Formula, Functional, Remark, Result
Pmc21 AlGaN2(100) on top of P63/mmc Ru(10-11), r2SCAN+rVV10, this method missed its lab check, bulk-crystal DC dielectric constant of the film material in the thickness direction 8.63; bulk high-frequency dielectric constant of the film material along the film normal 4.74
AlN(10−10) with a K(110) overlayer, r2SCAN+rVV10, this method failed its lab check, ideal work of separation (W_sep) 0.86 J m⁻²; work of adhesion (capped at twice the metal surface energy) 0.26 J m⁻²; contact angle θ 0 °